First-principles data

Task: estimate the DFT (PBEsol) result for Mg$_{2}$LiInSe$_{4}$ (#8).
Answer: volume per atom 26 Å^3/atom

Task: estimate the HSE06 hybrid DFT result for ZnCdAl2Ga2O8 (C2/m).
Answer: volume per atom 10 Å^3/atom

Q: What does DFT-LDA give for GaAl$_{3}$N$_{3}$As (#156) (-0.8% biaxial strain in the (0001) plane)?
A: The volume per atom is 13 Å^3/atom.

Task: estimate the BLYP+D3 result for F (#166) (at 4.5 GPa).
Answer: volume per atom 12 Å^3/atom

Q: What does PET-MAD-S 1.6 (machine-learned potential) give for Pd$_{7}$In (#225)?
A: The volume per atom is 15 Å^3/atom.

Task: estimate the DFT (PBEsol) result for cubic elpasolite Cs$_{2}$KInCl$_{6}$.
Answer: volume per atom 32 Å^3/atom

Task: estimate the r2SCAN meta-GGA result for Y$_{2}$LaGaN (#123).
Answer: volume per atom 23 Å^3/atom

Q: What does DFT (PBEsol) give for RbInTe$_{2}$ (#140)?
A: The volume per atom is 35 Å^3/atom.

Task: estimate the PET-OMat-S+D3(BJ) (machine-learned potential) result for AgPbTeF (#129) (at 6 GPa).
Answer: volume per atom 20 Å^3/atom

Q: What does r²SCAN+D3(BJ) give for RbKCaSnO$_{4}$ (#10)?
A: The volume per atom is 15 Å^3/atom.

Task: estimate the PET-OMAD-S (machine-learned potential) result for La$_{4}$Sb$_{3}$As (#221).
Answer: volume per atom 33 Å^3/atom

Q: What does MACE-MPA-0 (machine-learned potential) give for Mg$_{2}$Zn$_{3}$Te$_{5}$ (#119)?
A: The volume per atom is 32 Å^3/atom.